Simulation summary

When the gas-phase reaction GeCl2(NH2Me) → GeCl2 + MeNH2 is calculated with ωB97M-V//PBE0-D3(BJ) in PySCF (remark: not checked against measurements), the bond dissociation enthalpy at 298 K is 105.2 kJ/mol.